DFT results

TiVMoTe6 (Cm) | r2SCAN+rVV10 | density of states within about 0.4 eV of the Fermi level 0.531 states/eV per atom | highest zone-centre vibration of the computed cell 296.8 cm⁻¹
W2InCsO8 (#164), -2% isotropic strain within the (10-10) plane | PBEsol | volume 19.7 Å³ per atom
AuAgSr2O4 (#12) | DD-RSH-CAM | calculated smallest direct gap 2.360 eV
Ti4AsInN2 (#187), constrained to the Ti4AuInN2 lattice | LDA | density of states within about 0.2 eV of the Fermi level 0.611 states/eV per atom
Al4CuPtIr2 (#21) | PBEsol | volume 13.7 Å³ per atom
TaTi2C2 (#15) | r²SCAN | volume 12.5 Å³ per atom
CuGeNO (Pmmn) | r²SCAN | volume 10.3 Å³ per atom
InRh4NbMg2 (#123) | HSE06 (remark: doubtful: it includes the strain energy of another functional's geometry) | formation energy -0.77 eV per atom
Zn3Co6Mo2Cr (#65) | SevenNet-l3i5 (machine-learned potential) | lowest optical phonon at the zone centre (negative if imaginary) 85.00 cm⁻¹
lithium orthoniobate (Li3NbO4) (#139), P = 9 GPa | r²SCAN | change in volume -6.603 %
RuV3N (#221) | PBEsol (remark: without LO-TO splitting) | highest zone-center phonon frequency 747 cm⁻¹
In2AlBNP3 (#8) | HSE06 | energy of mixing from Al3BNP3 and In3BNP3 in the Cm structure -43.82 meV/atom